First-principles data

free-standing (0001) film of 5 cation layers cut from layered hexagonal (P63/mmc) ZnO, pristine surface, indexed using lattice parameters 3.4, 3.4 and 4.4 Å by PBEsol on r2SCAN+rVV10 geometries (remark: not checked against measurements) → γ_surf (mean of both faces) 0.47 J/m^2, total energy with respect to the bulk wurtzite structure (space group P63mc) 240.8 meV per cation, energy of the crystal that it was cut from relative to the bulk wurtzite (P63mc) phase 122.7 meV per cation, absolute vacuum-level difference between the two surfaces 0.00 eV
a 3-atom Ir cluster on Rh(111), lowest heaped or upright form by PBEsol → shortest Ir-Ir internuclear distance in the cluster 2.31 Å, minimum distance to surface Rh atoms 2.42 Å, sum of the Bader charges of the cluster atoms -0.13 e, net Hirshfeld spin moment of the cluster 0.0 μB, E_adh, frozen free-cluster reference (positive = bound) 9.46 eV
gas-phase dissociative electron attachment e⁻ + SnCl2(OtBu) → SnCl(OtBu) + Cl⁻ by B2GP-PLYP-D3(BJ)//ωB97X-D3(BJ) (remark: not checked against measurements) → 0 K thermochemical threshold energy -1.77 eV
N on O's site in amorphous InGaZnO4, at an O site originally bonded to Ga at 1.82 Å, Zn at 2.01 Å, In at 2.11 Å, Fermi level at the conduction band minimum, against ½N2 and ½O2 by HISS (remark: a learned potential made the glass; not checked against measurements, and a related check on crystals missed; a single hole may be bound too weakly; one site in one model) → energy required to form the defect in charge state 0 4.75 eV
restructured bare (0001)-oriented beta-Si3N4 surface after exchanging 2.0 × 10¹⁴ N atoms/cm² for 3 Cl apiece, simulation cell with a 1.50 nm² cross-section parallel to the surface by r2SCAN+rVV10 (remark: a rebuilt layer, which a real surface needn't reach; from a provisional projection) → bond-averaged Cl-Si ICOHP for added Cl atoms with Si coordination number 1 -8.04 eV, average covalent bond order ICOBI between Cl and Si for newly added Cl bonded to 1 Si 0.91
RuCl2(CO)3 + SiH4 → Ru(SiH3)Cl(CO)3 + HCl (silylation, gas phase) by r2SCAN-D4//ωB97X-D3(BJ) (remark: not checked against measurements) → enthalpy of the singlet transition state relative to the separated reactants at 298 K 2.6 kJ/mol
CNC(CH2)NC/Ru(0001) adsorption system by r2SCAN+rVV10//rev-vdW-DF2 (remark: the same calculation in rev-vdW-DF2 missed its lab check) → formation energy (gas-phase references: CH4, NH3, H2) 5.84 eV
HfO2(-111) (monoclinic, hydroxylated, 2.3 terminal OH nm⁻² + 2.3 bridging OH nm⁻²), Cl atom (bonded to Si, and to Hf of the surface; one of 3 alike) of intact adsorbed Si2Cl6, adsorption density 0.76 nm⁻² by r2SCAN+rVV10 (remark: partly dissociated, with a bond stretched by over 18%; at best metastable, as a reacted form is lower) → d_Cl-Si 2.33 Å, adsorbate–substrate bond distance d(Cl–Hf) 2.71 Å, height above the topmost non-hydrogen atom of the adsorbate-free surface 1.1 Å